First-principles data

A15 Nb₃Al / HISS+SOC / near-Fermi-level density of states (DOS, window half-width ≈ 0.4 eV): 0.983 states/eV per atom
Ag₂GeSiTe₄ (No. 42), substitutional Sn on the Si site, 25% Sn substitution / hybrid DFT (HSE06) / near-Fermi-level density of states (DOS, window half-width ≈ 0.4 eV): 0.190 states/eV per atom
Ti₇GaN₂ (No. 225) / HSE12 (remark: doubtful: the average over energy may be far from the value at the Fermi level itself, and can even change the other way) / near-Fermi-level density of states (DOS, window half-width ≈ 0.4 eV): 0.636 states/eV per atom
BaRh₂Zn (No. 160), neutral Zn vacancy defect, 32 atoms per supercell / hybrid DFT (HSE06) / near-Fermi-level density of states (DOS, window half-width ≈ 0.4 eV): 0.611 states/eV per atom
Ca4Cd3AuZn8 (Cm) / DFT-PBEsol / near-Fermi-level density of states (DOS, window half-width ≈ 0.4 eV): 0.526 states/eV per atom / mixing enthalpy with respect to Cmcm CaAuZn₂ and Cmcm CaCdZn₂: 6.971 meV/atom
hexagonal TiB₂, substitutional Nb on the Ti site, 12.5% Nb substitution / DFT-PBEsol / near-Fermi-level density of states (DOS, window half-width ≈ 0.4 eV): 0.172 states/eV per atom
MoRu₃Al₂ (No. 65) / DFT (r2SCAN) / near-Fermi-level density of states (DOS, window half-width ≈ 0.4 eV): 0.340 states/eV per atom
La₆In₂CO (No. 225), substitutional Si on the C site, on 1 of 4 sublattice sites / DFT (r2SCAN) / near-Fermi-level density of states (DOS, window half-width ≈ 0.4 eV): 0.527 states/eV per atom
FeNiZn₂ (No. 99), neutral antisite Fe on the Zn sublattice (next to 4 Ni and 8 Zn), 32 atoms per supercell / hybrid DFT (HSE06) / near-Fermi-level density of states (DOS, window half-width ≈ 0.4 eV): 0.274 states/eV per atom / spin polarization near the Fermi level: -33.34 % / maximum site-projected spin moment: 3.151 μB
Sc3Pd12Sb (P4/mmm), neutral Pd vacancy (site 2 of 5), 32-atom cell / vdW-DF3-opt2 / near-Fermi-level density of states (DOS, window half-width ≈ 0.4 eV): 0.503 states/eV per atom
Ta₂Rh₅Ni (No. 55), neutral Rh vacancy defect (site 3 of 3), 32 atoms per supercell / optB86b-vdW / near-Fermi-level density of states (DOS, window half-width ≈ 0.4 eV): 0.679 states/eV per atom
Mg₂Ir₅CoB₂ (No. 127), neutral H at an interstitial site, 40 atoms per supercell / N12 / near-Fermi-level density of states (DOS, window half-width ≈ 0.4 eV): 0.576 states/eV per atom / spin polarization near the Fermi level: -30.17 % / net spin magnetisation per cell: 9.032 μB / maximum site-projected spin moment: 1.695 μB
WMnFe₄ (No. 216) / DFT (r2SCAN) / near-Fermi-level density of states (DOS, window half-width ≈ 0.4 eV): 0.579 states/eV per atom / spin polarization near the Fermi level: -1.09 % / maximum site-projected spin moment: 3.572 μB
A15 V3Pd (Pm-3n), Ga substituting for V, 1 in 24 / DFT (r2SCAN) / near-Fermi-level density of states (DOS, window half-width ≈ 0.4 eV): 1.145 states/eV per atom
Hf₃Ti₅Co₄Au₄ (No. 8) / DFT (r2SCAN) / near-Fermi-level density of states (DOS, window half-width ≈ 0.4 eV): 0.709 states/eV per atom / mixing enthalpy with respect to P21/m Hf₂CoAu and P21/m Ti₂CoAu: 22.62 meV/atom
MoRu₂Ni₂ (No. 107), substitutional Pb on the Mo site, on 1 of 5 sublattice sites / HISS / near-Fermi-level density of states (DOS, window half-width ≈ 0.4 eV): 0.700 states/eV per atom
Ba₃Pd₄Au₄ (No. 121) / v2-sregTM (remark: doubtful: the average over energy may be far from the value at the Fermi level itself, and can even change the other way) / near-Fermi-level density of states (DOS, window half-width ≈ 0.4 eV): 0.259 states/eV per atom
LaNi₆Si₄ (No. 187), neutral Ni vacancy defect (12-fold site), 33 atoms per supercell / DFT-PBEsol / near-Fermi-level density of states (DOS, window half-width ≈ 0.4 eV): 0.582 states/eV per atom
Sr4NiPd3In4 (Pm) / DFT (r2SCAN) / near-Fermi-level density of states (DOS, window half-width ≈ 0.4 eV): 0.541 states/eV per atom / mixing enthalpy with respect to Pnma SrPdIn and Pnma SrNiIn: 0.368 meV/atom
MgGa₆Al (No. 123) / DFT (LDA) / near-Fermi-level density of states (DOS, window half-width ≈ 0.4 eV): 0.373 states/eV per atom
Nb₂Si (No. 140) / vdW-DF-cx / near-Fermi-level density of states (DOS, window half-width ≈ 0.4 eV): 0.722 states/eV per atom
Ti₄CrC₂N₃ (No. 160) / r²SCAN+rVV10 / near-Fermi-level density of states (DOS, window half-width ≈ 0.4 eV): 0.269 states/eV per atom / spin polarization near the Fermi level: -16.74 % / maximum site-projected spin moment: 2.411 μB
SrAg₃Ga₂ (No. 191), neutral Sr self-interstitial, 36 atoms per supercell / DFT (r2SCAN) / near-Fermi-level density of states (DOS, window half-width ≈ 0.4 eV): 0.414 states/eV per atom
FeCoSi (No. 189), substitutional Ni on the Co site, on 1 of 9 sublattice sites / hybrid DFT (HSE06) / near-Fermi-level density of states (DOS, window half-width ≈ 0.4 eV): 0.243 states/eV per atom / spin polarization near the Fermi level: -16.36 % / net spin magnetisation per cell: 33.76 μB / maximum site-projected spin moment: 2.978 μB
Sc₄InC₂S (No. 187) / MS-PBEl / near-Fermi-level density of states (DOS, window half-width ≈ 0.4 eV): 0.283 states/eV per atom
Sc3Cu2Ga9 (Immm), Y substituting for Sc (next to 12 Ga), 16.7% Y / hybrid DFT (HSE06) / near-Fermi-level density of states (DOS, window half-width ≈ 0.4 eV): 0.289 states/eV per atom
LaScPd₂ (No. 123), neutral La vacancy defect, 32 atoms per supercell / optPBE-vdW / near-Fermi-level density of states (DOS, window half-width ≈ 0.4 eV): 0.776 states/eV per atom
In₅Al₂N₃As₄ (No. 160), substitutional Sn on the In site (site 5 of 5), on 1 of 15 sublattice sites / DFT (r2SCAN) / near-Fermi-level density of states (DOS, window half-width ≈ 0.4 eV): 0.062 states/eV per atom
Sc₃RuPt₂ (No. 123), neutral antisite Ru on the Pt sublattice, 24 atoms per supercell / MS-B86bl / near-Fermi-level density of states (DOS, window half-width ≈ 0.4 eV): 0.377 states/eV per atom
Hf₃ZrBi₂P₂ (No. 156), substitutional Sb on the Bi site (next to 6 Hf), 12.5% Sb substitution / DFT (r2SCAN) / near-Fermi-level density of states (DOS, window half-width ≈ 0.4 eV): 0.289 states/eV per atom
VCr₂AlB₄ (No. 47), substitutional Fe on the Cr site, on 1 of 8 sublattice sites / DFT-PBEsol / near-Fermi-level density of states (DOS, window half-width ≈ 0.4 eV): 0.407 states/eV per atom
Fe₂Co₃Ni₃ (No. 2) / hybrid DFT (HSE06) / near-Fermi-level density of states (DOS, window half-width ≈ 0.4 eV): 0.318 states/eV per atom / spin polarization near the Fermi level: -34.47 % / maximum site-projected spin moment: 3.052 μB